r2SCAN meta-GGA predicts that monoclinic Zn13Mg10Cu2Te24 (No. 6) has a formation energy of -0.71 eV/atom.

r2SCAN meta-GGA gives orthorhombic RuSc3C4 (No. 71) a formation energy of -0.59 eV/atom.

r²SCAN+rVV10 gives GeSi4H2Br (C2/m) a formation energy of -0.09 eV/atom.

r2SCAN meta-GGA gives hexagonal Ti2PSe2 (No. 194) a formation energy of -1.28 eV/atom.

r2SCAN meta-GGA gives trigonal Al2PbS3 (No. 164) a formation energy of -1.00 eV/atom.

r2SCAN meta-GGA predicts that LaIn3(BO3)4 (R32) has a formation energy of -2.53 eV/atom.

r2SCAN meta-GGA gives monoclinic Pt7RhTa4 (No. 5) a formation energy of -0.77 eV/atom.

HSE06 hybrid DFT predicts that Ti8Ge16O47Se (P1) has a formation energy of -2.12 eV/atom.